Calculated properties

crystal; system; method; remark; result
α-cristobalite SiO2(101) with 4.9 single silanols per nm²; "band of the rock of CH3 bonded to Si (mixed with the antisymmetric Si-C stretch of CH3 bonded to Si; the 3rd highest in wavenumber of 3 such; one mode per cell) at the reacting site before the step O-SiMe3* + BCl3 → O-BCl2* + SiMe3Cl (earlier: SiMe3(NMe2) binds at O-H and loses NMe2 as HNMe2), 1.6 nm² cell"; r2SCAN+rVV10; not checked against measurements; IR intensity per cell from the dynamic dipole normal to the surface 0.2 km/mol
otherwise clean Si(001)-2×1 with a top layer of Ge; band of the Si-H stretch of SiH bonded to two Ge and Si (one mode per cell) at the reacting site after the step SiH2* → SiH* + H* (bridging neighbouring atoms of two dimers in one row (Ge and Ge)), slab model with a cell area of 2.4 nm²; DFT (PBEsol); "not checked against measurements; the product may have lower forms; rough, from few k-points"; in-plane IR intensity per cell (x + y) 340 km/mol
hydroxylated (001) face of monoclinic-phase HfO₂ with bridge-bonded OH at an areal density of 7.6 nm⁻²; "band of the bend of OH bonded to two Hf (the highest in wavenumber of 4 such; one mode per cell) at the reacting site after the step O-H* + HfCl4 → O-HfCl3* + HCl, slab model with a cell area of 1.1 nm²"; DFT (PBEsol); "not checked against measurements; the product may have lower forms; rough, from few k-points"; in-plane IR intensity per cell (x + y) 140 km/mol
adsorbate-free Ir(111); "band of the symmetric Ir-N stretch of N bonded to two C and two Ir (mixed with the skeletal bend at Si bonded to three C and Ir; one mode per cell) at the reacting site before the step SiMe3* → SiMe2* + Me* (earlier: SiMe3(NMe2) dissociates at its bond to NMe2), slab model with a cell area of 1.0 nm²"; rev-vdW-DF2; not checked against measurements; IR intensity per cell from the dynamic dipole normal to the surface 3.1 km/mol
β-Si3N4(0001) with 6.0 NH2 and 6.0 NH per nm²; band of the antisymmetric N-H stretch of hydrogen-bonded NH2 bonded to Ru and Si (one mode per cell) at the reacting site after the step Ru(chd)(CO)3 → Ru(chd)(CO)2* + CO (chd = 1,3-cyclohexadiene), 1.5 nm² cell; r2SCAN+rVV10; "not checked against measurements; the product may have lower forms"; IR intensity per cell from the dynamic dipole normal to the surface 0.6 km/mol
OH-terminated amorphous InGaZnO₄ (6.9 OH nm⁻²); "band of the Si-O stretch of O bonded to Ga and Si (one mode per cell) at the reacting site before the step O-H* + O-Si(SiCl3)Cl2* → (O)2Si(SiCl3)Cl* + HCl (earlier: Si2Cl6 binds at O-H and loses Cl as HCl; SiCl3 = trichlorosilyl), slab model with a cell area of 1.2 nm²"; DFT (PBEsol); "not checked against measurements; one small patch, and a learned potential made the glass; rough, from few k-points"; in-plane IR intensity per cell (x + y) 470 km/mol
adsorbate-free Ru(0001); "band of the Si-C stretch of CH3 bonded to Si (mixed with the rock of CH3 bonded to Si; the higher in wavenumber of 2 such; one mode per cell) at the reacting site after the step SiMe3* → SiMe2* + Me* (earlier: SiMe3(NMe2) dissociates at its bond to NMe2), slab model with a cell area of 1.0 nm²"; r2SCAN+rVV10; "not checked against measurements; the product may have lower forms"; IR intensity per cell from the dynamic dipole normal to the surface 1.9 km/mol
adsorbate-free Mo(110); "band of the antisymmetric deformation of CH3 bonded to Mo and Si (the higher in wavenumber of 2 such; 2 modes per cell) at the reacting site before the step F* + SiMe3* → SiMe3F (earlier: SiMe3F dissociates at its bond to F), slab model with a cell area of 1.1 nm²"; r2SCAN+rVV10; not checked against measurements; IR intensity per cell from the dynamic dipole normal to the surface 0.3 km/mol
hydroxylated (001) face of monoclinic-phase ZrO₂ with bridge-bonded OH at an areal density of 7.5 nm⁻²; "band of the bend of OH bonded to two Zr (mixed with the antisymmetric Zr-O stretch of OH bonded to two Zr; symmetric Zr-O stretch of OH bonded to two Zr; the 4th highest in wavenumber of 4 such; 5 modes per cell), slab model with a cell area of 1.1 nm²"; r2SCAN+rVV10; "not checked against measurements; less sure, as it couples to atoms that were held"; IR intensity per cell from the dynamic dipole normal to the surface 9.8 km/mol
hydroxyl-terminated α-Al₂O₃(0001) (15.3 μ-OH/nm²); "band of the Mo-O stretch of O bonded to two Al and Mo (mixed with the Al-O stretch of OH bonded to two Al; Al-O stretch of O bonded to two Al and Mo; one mode per cell) at the reacting site after the step O-H* + MoOCl4 → O-MoOCl3* + HCl, slab model with a cell area of 1.4 nm²"; DFT (PBEsol); "not checked against measurements; the product may have lower forms; less sure, as it couples to atoms that were held"; IR intensity per cell from the dynamic dipole normal to the surface 89 km/mol
GaAs(110), with one OH on each top Ga and one H on each top As; band of the symmetric Si-C stretch of CH3 bonded to Si (one mode per cell) at the reacting site after the step O-H* + SiMe3(NMe2) → O-SiMe3* + HNMe2, 1.4 nm² cell; DFT (PBEsol); "not checked against measurements; the product may have lower forms; rough, from few k-points"; in-plane IR intensity per cell (x + y) 5.4 km/mol
hydroxylated (0001) face of La₂O₃ in the hexagonal phase with an areal density of 10.0 OH per nm²; "band of the Hf-O stretch of O bonded to Hf and three La (mixed with the La-O stretch of O bonded to Hf and three La; one mode per cell) at the reacting site before the step O-H* + O-HfCl3* → (O)2HfCl2* + HCl (earlier: HfCl4 binds at O-H and loses Cl as HCl), slab model with a cell area of 1.2 nm²"; DFT (PBEsol); "not checked against measurements; one of several forms of this termination; rough, from few k-points"; in-plane IR intensity per cell (x + y) 48 km/mol
hydroxylated bixbyite-type In₂O₃(111) (3.4 bridging OH nm⁻²); "band of the Hf-O stretch of OH bonded to Hf and In (mixed with the In-O stretch of OH bonded to Hf and In; one mode per cell) at the reacting site after the step O-H* + HfCl4 → O-HfCl3* + HCl, slab model with a cell area of 1.8 nm²"; DFT (PBEsol); "not checked against measurements; the product may have lower forms"; IR intensity per cell from the dynamic dipole normal to the surface 1.0 km/mol